Computed values

| Compound | Case | Functional | Remark | Result |
|---|---|---|---|---|
| hydroxylated (0001) slab of wurtzite ZnO (bridging OH: 5.6 nm⁻²) | surface Zn atom (bonded to 3 O, and to O of the adsorbate; 1.2 Å below the adsorbate-free surface's top heavy atom) beside the adsorbed product of the step O-H* + AlMe2(OiPr) → O-AlMe(OiPr)* + CH4, surface coverage 0.92 nm⁻² | r2SCAN on r2SCAN+rVV10 geometries | the slab has an unscreened polarization field; the product may have lower forms | Zn Bader charge (ground state) 1.29 e; q$_{Bader}$(Zn) with the core hole (hole charge included) 1.86 e |
| zinc-blende ZnS | substitutional Sc on the Zn site, charge +1, atom: Zn with 4 S at 2.31 to 2.38 Å, 3.9 Å from the defect | DFT (r2SCAN) | - | net Bader charge on Zn in the ground state 0.94 e; shift in the QTAIM atomic charge of Zn from its value in the defect-free crystal 0.00 e |